DFT results

With r2SCAN+rVV10, we obtain for cubic PbS(110) with a monoclinic Ta₂Se₃(101̄) overlayer a minimum atom–atom distance between film and substrate of 2.79 Å and an interface dipole of 0.39 eV.
With r2SCAN+rVV10, we obtain for Fm-3m Al(110) on P-4m2 Si3Ge(112) [diamond structure (110)] a minimum atom–atom distance between film and substrate of 2.50 Å and an interface dipole of -1.05 eV.